First-principles data

Formula, Symmetry, Theory, Effective mass of electrons [m_0]
Y3AlS6, "Cmc2_1, no. 36", r²SCAN, 0.80
K2CuMgBr5, "Cmc2_1, no. 36", r2SCAN+rVV10, 0.33
Cs2LiMnS4, "Fddd, no. 70", r2SCAN+rVV10, 4.80
MnFe3O5, Cmcm, r2SCAN+U, 9.90
C12H16Cl2N4Ni, "P2_1/c, no. 14", r2SCAN+rVV10, 22.00
C5H8O3S, P-1, r2SCAN+rVV10, 5.70
K4TcO4, "C2/m, no. 12", r²SCAN, 15.00
Mn2Ti2O7, C2/m, r2SCAN+U, 1.80
La2ZnS4, "P2_1/m, no. 11", r²SCAN, 0.48
CsK2Au3Bi2, "R-3m, no. 166", r2SCAN+rVV10, 0.21
Ba2Sc2(B2O5)(BO3)2, C2/c, r²SCAN, 2.10
RbSrCdBr5, C2/c, r2SCAN+rVV10, 0.45